DFT results

Experimentally, SnAu (P63/mmc) has a resistivity of 8 μΩ cm (298 K). We ran r2SCAN on yuanjiangite (SnAu) and found that its resistivity from phonons at 300 K (in the basal plane) is 10.75 μΩ cm, its resistivity from phonons at 300 K (along c) is 14.82 μΩ cm, its electron-phonon coupling constant λ is 0.540 and its electrons' mean free path at 300 K is 9.789 nm.